r²SCAN+rVV10 gives Cs$_2$PaUS$_6$ (No. 225) a net magnetization of 0.0 μ_B/atom.
r2SCAN meta-GGA gives ScV4Ru5 (P4/mmm) a net magnetization of 0.0 μ_B/atom.
r2SCAN meta-GGA predicts that Nb$_2$FeAu (No. 123) has a net magnetization of 0.0 μ_B/atom.
r²SCAN+U gives K$_3$V(PO$_4$)$_2$ (No. 164) a net magnetization of 0.0 μ_B/atom.